Q: What does r2SCAN give for Mn at the Σ3 symmetric tilt boundary with (111) boundary plane and [11̄0] tilt axis in fcc Rh (X_Rh substitutional at the GB, distance to GB plane 2.2 Å, one X atom per 0.75 nm²) (remark: this method missed its lab check)?
A: The energy change on moving the solute from a substitutional site in bulk Rh to the segregation site is -0.07 eV.